First-principles data

Co2CuAl [P-6m2] | DFT (PBE) | c-axis Drude plasma frequency: 4.544 eV | orientationally averaged ρλ figure of merit: 10.42 10⁻¹⁶ Ω m² | in-plane ρλ product: 10.25 10⁻¹⁶ Ω m² | ρλ figure of merit for c-axis transport: 10.78 10⁻¹⁶ Ω m²
CoAgCu2 [R3m] | DFT (PBEsol) | c-axis Drude plasma frequency: 6.393 eV | orientationally averaged ρλ figure of merit: 8.269 10⁻¹⁶ Ω m² | in-plane ρλ product: 7.719 10⁻¹⁶ Ω m² | ρλ figure of merit for c-axis transport: 9.645 10⁻¹⁶ Ω m²